With r2SCAN+rVV10, we obtain for the reaction O-[C4H12NSi]* + Hf(NMe2)4 → O-Hf(NMe2)3* + [C4H12NSi]NMe2 (Hf(NMe2)4 = tetrakis(dimethylamido)hafnium) at a full inhibitor layer of bis(dimethylamino)dimethylsilane (bound by SiMe2(NMe2)2 + H* → SiC4H12N* + C2H7N; 1.7 per nm²) on a-HfO2 with an OH site density of 6.7 sites/nm² (1.19 nm² supercell) (remark: an unconfirmed saddle; one patch of a glass that a learned potential made; other bonds change too) a net Bader charge of the reacting O atom at the TS of -1.59 e, a net Bader charge of the reacting Si atom at the TS of 3.03 e, a net Bader charge of the reacting Hf atom at the TS of 2.48 e and a net Bader charge of the reacting N atom at the TS of -1.24 e. With r2SCAN+rVV10, we obtain for the reaction O-H* + MoO2Br2 → O-MoO2Br* + HBr at a full inhibitor layer of bis(dimethylamino)dimethylsilane (bound by SiMe2(NMe2)2 + H* → SiC4H12N* + C2H7N; 2.1 per nm²) on a-SiO2 with an OH site density of 4.1 sites/nm² (1.45 nm² supercell) (remark: an unconfirmed saddle; one patch of a glass that a learned potential made; the slab has a lower form) a net Bader charge of the reacting O atom at the TS of -1.45 e, a net Bader charge of the reacting H atom at the TS of 0.36 e, a net Bader charge of the reacting Mo atom at the TS of 2.52 e and a net Bader charge of the reacting Br atom at the TS of -0.41 e. Calculations on the reaction O-H* + MoCl5 → O-MoCl4* + HCl at a full inhibitor layer of acetylacetone (enol) (bound by Hacac + OH* → C5H7O2* + H2O; 3.6 per nm²), less one molecule per cell, on amorphous Al2O3 with 7.2 OH per nm² (1.11 nm² cell) with r2SCAN+rVV10 (remark: one patch of a glass that a learned potential made; the slab has a lower form) yield a net Bader charge of the reacting O atom at the TS of -0.97 e, a net Bader charge of the reacting H atom at the TS of 0.56 e, a net Bader charge of the reacting Mo atom at the TS of 2.21 e and a net Bader charge of the reacting Cl atom at the TS of -0.62 e.